Computed values

monoclinic PtCo2 [C2/m, #12]
functional: HSEsol
calculated band-gap energy: 0.00 eV

trigonal Pd2TiO6 [P-31m, #162]
functional: DD-RSH-CAM
calculated band-gap energy: 2.44 eV

Sc3ZnAl3Ge2 [P-62m], (10-10) surface, 17.6 Å film
functional: DFT-r2SCAN
calculated band-gap energy: 0.00 eV

(110)-oriented cubic FeMnTa2 surface [Fm-3m, #225], 4.3 Å thick film
functional: mBEEF
calculated band-gap energy: 0.00 eV